K4ZnSb2 [R-3m, No. 166] by MACE-MPA-0 (machine-learned potential) → heat of formation -0.42 eV/atom
Hf2AlSi2 [Immm, No. 71] by r2SCAN+rVV10+SOC → heat of formation -0.69 eV/atom
LaY2Mn4Sn4 [Immm, No. 71] by r2SCAN → heat of formation -0.52 eV/atom
TiIrGe [Pnma, No. 62] by r2SCAN+rVV10 (remark: doubtful: it includes the strain energy of another functional's geometry) → heat of formation -0.79 eV/atom
Bi2SbTe [R-3m, No. 166] by rev-vdW-DF2 (remark: doubtful: it includes the strain energy of another functional's geometry) → heat of formation -0.03 eV/atom
Ti4Pt3NiGe4 [P-4m2, No. 115] by LDA (remark: doubtful: it includes the strain energy of another functional's geometry) → heat of formation -0.84 eV/atom
TaFe2Pt [I-4m2, No. 119] by optB88-vdW (remark: doubtful: it includes the strain energy of another functional's geometry) → heat of formation -0.29 eV/atom
Ti3Fe3AsP2 [P-62m, No. 189] by MACE-MPA-0 (machine-learned potential) → heat of formation -0.92 eV/atom
CuHg2AlTe4 [Pmn21] by optB88-vdW (remark: doubtful: it includes the strain energy of another functional's geometry) → heat of formation -0.23 eV/atom
Sr3Al3Ge2NbO14 [P321, No. 150] by PBEsol → heat of formation -2.74 eV/atom
BaCu2P2 [I4/mmm, No. 139] by PBEsol → heat of formation -0.59 eV/atom
InGa3PSb3 [P1, No. 1] by PET-OMAD-S (machine-learned potential) → heat of formation -0.11 eV/atom
V5Sn [Cmmm, No. 65] by PBEsol → heat of formation -0.05 eV/atom
Hf4Fe4Ir2Rh2AlIn3 [Fmm2, No. 42] by r2SCAN → heat of formation -0.45 eV/atom
Pb4CdTe2S3 [Immm, No. 71] by r2SCAN → heat of formation -0.55 eV/atom
Sc5AgSe6S2 [R3m, No. 160] by N12 → heat of formation -1.39 eV/atom
CsRh2As2 [I4/mmm, No. 139] by PET-OMat-S (machine-learned potential) → heat of formation -0.62 eV/atom
Sc6HfZr [Pmm2] by LDA (remark: doubtful: it includes the strain energy of another functional's geometry) → heat of formation 0.05 eV/atom
Mn5Fe3Co4Si4 [P-43m, No. 215] by PET-OMat-S (machine-learned potential) → heat of formation -0.41 eV/atom
In3GaAl2As6 [Cm] by r2SCAN+D3(BJ) (remark: doubtful: it includes the strain energy of another functional's geometry) → heat of formation -0.45 eV/atom
Sc2Cr2CSi2 [C2/m, No. 12] by r2SCAN → heat of formation -0.57 eV/atom
Cs2TeCl4I2 [I4/mmm, No. 139] by PET-OMat-S (machine-learned potential) → heat of formation -1.32 eV/atom
PtSnSe [Pca21, No. 29] by HSE06 (remark: doubtful: it includes the strain energy of another functional's geometry) → heat of formation -0.70 eV/atom
Re3PtFe4 [Fmm2] by r2SCAN (remark: doubtful: it includes the strain energy of another functional's geometry) → heat of formation 0.28 eV/atom